We ran r2SCAN with semicore states on the 96 O atoms in amorphous InGaZnO4 of low density (5.24 g/cm³) (defect-free, quenched sample 7) (remark: such values missed their lab check; a learned potential made the glass) and found that its overall mean magnitude of the ¹⁷O NMR quadrupolar coupling C_Q is 4.20 MHz, its site-averaged magnitude of the ¹⁷O NMR quadrupolar coupling C_Q (67 sites with 3 metal atoms in the first coordination shell) is 4.88 MHz and its site-averaged magnitude of the ¹⁷O NMR quadrupolar coupling C_Q (29 sites with 4 metal atoms in the first coordination shell) is 2.62 MHz.

We ran r2SCAN with semicore states on the 96 O atoms in amorphous mixed oxide of indium, gallium and zinc in the atomic proportions 4:2:3 (defect-free, quenched sample 6) (remark: such values missed their lab check; a learned potential made the glass) and found that its overall mean magnitude of the ¹⁷O NMR quadrupolar coupling C_Q is 3.49 MHz, its site-averaged magnitude of the ¹⁷O NMR quadrupolar coupling C_Q (46 sites with 3 metal atoms in the first coordination shell) is 4.69 MHz and its site-averaged magnitude of the ¹⁷O NMR quadrupolar coupling C_Q (49 sites with 4 metal atoms in the first coordination shell) is 2.39 MHz.

We ran LAK on r2SCAN geometries on the 99 O atoms in amorphous mixed oxide of indium, gallium and zinc in the atomic proportions 2:1:1 (defect-free, quenched sample 5) (remark: such values missed their lab check; a learned potential made the glass) and found that its overall mean magnitude of the ¹⁷O NMR quadrupolar coupling C_Q is 3.53 MHz, its site-averaged magnitude of the ¹⁷O NMR quadrupolar coupling C_Q (56 sites with 3 metal atoms in the first coordination shell) is 4.43 MHz and its site-averaged magnitude of the ¹⁷O NMR quadrupolar coupling C_Q (42 sites with 4 metal atoms in the first coordination shell) is 2.28 MHz.

When the 108 O atoms in amorphous indium gallium oxide with an atomic In:Ga ratio of 1:1 (defect-free, quenched sample 3) is calculated with LAK on r2SCAN geometries (remark: such values missed their lab check; a learned potential made the glass), the overall mean magnitude of the ¹⁷O NMR quadrupolar coupling C_Q is 3.92 MHz, the site-averaged magnitude of the ¹⁷O NMR quadrupolar coupling C_Q (73 sites with 3 metal atoms in the first coordination shell) is 4.67 MHz and the site-averaged magnitude of the ¹⁷O NMR quadrupolar coupling C_Q (34 sites with 4 metal atoms in the first coordination shell) is 2.37 MHz.

When the 102 O atoms in amorphous mixed oxide of indium, gallium and zinc in the atomic proportions 4:1:1 (defect-free, quenched sample 3) is calculated with r2SCAN meta-GGA (remark: such values missed their lab check; a learned potential made the glass), the overall mean magnitude of the ¹⁷O NMR quadrupolar coupling C_Q is 3.24 MHz, the site-averaged magnitude of the ¹⁷O NMR quadrupolar coupling C_Q (34 sites with 3 metal atoms in the first coordination shell) is 4.75 MHz and the site-averaged magnitude of the ¹⁷O NMR quadrupolar coupling C_Q (67 sites with 4 metal atoms in the first coordination shell) is 2.51 MHz.

When the 108 O atoms in In2O3 with an amorphous structure (defect-free, quenched sample 3) is calculated with r2SCAN meta-GGA (remark: such values missed their lab check; a learned potential made the glass), the overall mean magnitude of the ¹⁷O NMR quadrupolar coupling C_Q is 3.10 MHz, the site-averaged magnitude of the ¹⁷O NMR quadrupolar coupling C_Q (40 sites with 3 metal atoms in the first coordination shell) is 4.33 MHz and the site-averaged magnitude of the ¹⁷O NMR quadrupolar coupling C_Q (67 sites with 4 metal atoms in the first coordination shell) is 2.37 MHz.